{"formula": "iron", "case": "(0001) thin film, thickness of about 8 Å, with substitution of the outermost Fe by Ag", "xc": "GGA-PBEsol", "density of states within about 0.2 eV of the Fermi level [states/eV per atom]": 0.815, "spin polarisation near the Fermi level [%]": 39.28, "largest spin moment on one atom [μB]": 0.565}
{"formula": "CaMg5Ag2", "sg": "Immm, No. 71", "case": "(0 1 0) surface plane, film thickness 8.7 Å", "xc": "GGA-PBEsol", "remark": "doubtful", "density of states within about 0.2 eV of the Fermi level [states/eV per atom]": 0.599}
{"formula": "ScVO3", "sg": "R-3, No. 148", "case": "(11-20) surface plane, film thickness 5.1 Å", "xc": "GGA-PBEsol", "density of states within about 0.2 eV of the Fermi level [states/eV per atom]": 0.394, "spin polarisation near the Fermi level [%]": 79.51, "largest spin moment on one atom [μB]": 1.693}
{"formula": "BaMg2Sn2", "sg": "P4/nmm, No. 129", "case": "(1 0 0) surface plane, film thickness 7.3 Å", "xc": "BEEF-vdW", "density of states within about 0.2 eV of the Fermi level [states/eV per atom]": 0.428}
{"formula": "ScRhPtIn", "sg": "I-4m2, No. 119", "case": "(1 0 0) surface plane, film thickness 8.5 Å", "xc": "optB88-vdW", "density of states within about 0.2 eV of the Fermi level [states/eV per atom]": 0.438}
{"formula": "Zr4FeGa", "sg": "P4/mcc, No. 124", "case": "(1 1 0) surface plane, film thickness 13.7 Å", "xc": "r²SCAN", "density of states within about 0.2 eV of the Fermi level [states/eV per atom]": 0.925}
{"formula": "ScPd", "case": "(110) film, about 9 Å thick, with Hf for the outermost Sc", "xc": "LDA", "density of states within about 0.2 eV of the Fermi level [states/eV per atom]": 0.851}
{"formula": "Zr2TaS6", "sg": "C2/m", "xc": "rVV10", "density of states within about 0.2 eV of the Fermi level [states/eV per atom]": 0.360, "shear modulus (Hill average) [GPa]": 26.56, "Young's modulus (Hill average) [GPa]": 65.82, "Poisson's ratio (Hill average)": 0.239}